reaction Co(tmeda)Cl2* → Co(CH3N(CH2)CH2CH2N(CH3)CH3)Cl2* + H* on Co/Si-terminated CoSi(100), tmeda: tetramethylethylenediamine
functional: harmonic transition-state theory on RPBE//rev-vdW-DF2
remark: the barrier may be far too high, as the path may not begin at the reactant's lowest pose
decadic logarithm of the forward rate coefficient in s⁻¹ at 200 °C: 3.6
decadic logarithm of the forward rate coefficient in s⁻¹ at 300 °C: 5.5
decadic logarithm of the forward rate coefficient in s⁻¹ at 400 °C: 6.8
lg(k_rev/s⁻¹) at 300 °C, site-normalised, unit coverages: 10.7
log10 of the probability of reaction per surface impingement from the gas at 300 °C: -6.1

SiH2N(CH3)2* dissociation to N(CH3)2* + SiH2* on Si-terminated TiSi2 (C54) (111)
functional: harmonic transition-state theory on RPBE//rev-vdW-DF2
decadic logarithm of the forward rate coefficient in s⁻¹ at 200 °C: 8.0
decadic logarithm of the forward rate coefficient in s⁻¹ at 300 °C: 9.1
decadic logarithm of the forward rate coefficient in s⁻¹ at 400 °C: 9.8
lg(k_rev/s⁻¹) at 300 °C, site-normalised, unit coverages: 11.7

the reaction MoNF3* → MoNF2* + F* on Mo/N-terminated β-Mo2N(001)
functional: harmonic transition-state theory on RPBE//rev-vdW-DF2
decadic logarithm of the forward rate coefficient in s⁻¹ at 200 °C: 5.3
decadic logarithm of the forward rate coefficient in s⁻¹ at 300 °C: 6.7
decadic logarithm of the forward rate coefficient in s⁻¹ at 400 °C: 7.7
lg(k_rev/s⁻¹) at 300 °C, site-normalised, unit coverages: 9.4

*CH3NC(CH3)NCH → *CH3NC(CH3)NC + *H over Ir(111)
functional: harmonic transition-state theory on r²SCAN+rVV10//rev-vdW-DF2
remark: the same calculation in rev-vdW-DF2 missed its lab check on barriers
decadic logarithm of the forward rate coefficient in s⁻¹ at 200 °C: 6.3
decadic logarithm of the forward rate coefficient in s⁻¹ at 300 °C: 7.5
decadic logarithm of the forward rate coefficient in s⁻¹ at 400 °C: 8.3
lg(k_rev/s⁻¹) at 300 °C, site-normalised, unit coverages: 5.2

the reaction MoO2Br2* → MoO2Br* + Br* on Mo(110) precovered with 10.7 O per nm², 1.12 nm² cell
functional: harmonic transition-state theory on r²SCAN+rVV10//rev-vdW-DF2
remark: the same calculation in rev-vdW-DF2 missed its lab check on clean surfaces' barriers; the layer rearranges into a higher form than its reference, and a lower one may exist; it may split as it lands; the layer has a lower arrangement that the search missed; the barrier may be too high, as the path starts above the reactants' lowest state
decadic logarithm of the forward rate coefficient in s⁻¹ at 200 °C: 6.0
decadic logarithm of the forward rate coefficient in s⁻¹ at 300 °C: 7.3
decadic logarithm of the forward rate coefficient in s⁻¹ at 400 °C: 8.1

MoOBr_ads → MoO_ads + Br_ads on silicon-terminated tetragonal MoSi2(112)
functional: harmonic transition-state theory on optB88-vdW//rev-vdW-DF2
remark: the same calculation in rev-vdW-DF2 missed its lab check on barriers
decadic logarithm of the forward rate coefficient in s⁻¹ at 200 °C: 6.2
decadic logarithm of the forward rate coefficient in s⁻¹ at 300 °C: 7.3
decadic logarithm of the forward rate coefficient in s⁻¹ at 400 °C: 8.1
lg(k_rev/s⁻¹) at 300 °C, site-normalised, unit coverages: 9.2

*CHCHCHO → *CCHCHO + *H over Cu(111)
functional: harmonic transition-state theory on rev-vdW-DF2
remark: this method missed its lab check on barriers
decadic logarithm of the forward rate coefficient in s⁻¹ at 200 °C: 3.9
decadic logarithm of the forward rate coefficient in s⁻¹ at 300 °C: 5.5
decadic logarithm of the forward rate coefficient in s⁻¹ at 400 °C: 6.6
lg(k_rev/s⁻¹) at 300 °C, site-normalised, unit coverages: 7.9

*CHCHCHCCCHO → *CHCHCHCCCO + *H over Ru(10-11)
functional: harmonic transition-state theory on RPBE//rev-vdW-DF2
decadic logarithm of the forward rate coefficient in s⁻¹ at 200 °C: 5.5
decadic logarithm of the forward rate coefficient in s⁻¹ at 300 °C: 7.0
decadic logarithm of the forward rate coefficient in s⁻¹ at 400 °C: 8.0
lg(k_rev/s⁻¹) at 300 °C, site-normalised, unit coverages: 6.6

step in which adsorbed AlH3Cl and adsorbed NiCl react to give adsorbed AlH2Cl and adsorbed NiHCl on Al/Ni-terminated NiAl(110)
functional: harmonic transition-state theory on rev-vdW-DF2
remark: this method missed its lab check on barriers
log10 of the site-normalized forward rate constant in s⁻¹ at unit coverages, 200 °C: 9.8
log10 of the site-normalized forward rate constant in s⁻¹ at unit coverages, 300 °C: 10.4
log10 of the site-normalized forward rate constant in s⁻¹ at unit coverages, 400 °C: 10.8
lg(k_rev/s⁻¹) at 300 °C, site-normalised, unit coverages: 8.7

*SiHCl → *SiH + *Cl over W(110)
functional: harmonic transition-state theory on RPBE//rev-vdW-DF2
decadic logarithm of the forward rate coefficient in s⁻¹ at 200 °C: 4.0
decadic logarithm of the forward rate coefficient in s⁻¹ at 300 °C: 5.4
decadic logarithm of the forward rate coefficient in s⁻¹ at 400 °C: 6.4
lg(k_rev/s⁻¹) at 300 °C, site-normalised, unit coverages: 1.2

breakdown of AlH(CH3)2Cl already adsorbed on Al-terminated θ-CuAl2(001) into co-products AlH(CH3)Cl* and CH3*
functional: harmonic transition-state theory on r²SCAN+rVV10//rev-vdW-DF2
remark: the same calculation in rev-vdW-DF2 missed its lab check on barriers; an adsorbate has partly split
decadic logarithm of the forward rate coefficient in s⁻¹ at 200 °C: 7.6
decadic logarithm of the forward rate coefficient in s⁻¹ at 300 °C: 8.3
decadic logarithm of the forward rate coefficient in s⁻¹ at 400 °C: 8.8

reaction Rh(cod)(Cp)* → Rh(Cp)* + cod* on Rh(111) precovered with 5.1 O per nm², 1.57 nm² cell, cod: 1,5-cyclooctadiene
functional: harmonic transition-state theory on rev-vdW-DF2
remark: this method missed its lab check on clean surfaces' barriers; DFT didn't follow the whole path; may be too fast, as any rise to the separated fragments isn't counted
decadic logarithm of the forward rate coefficient in s⁻¹ at 200 °C: -5.1
decadic logarithm of the forward rate coefficient in s⁻¹ at 300 °C: -2.0
decadic logarithm of the forward rate coefficient in s⁻¹ at 400 °C: 0.2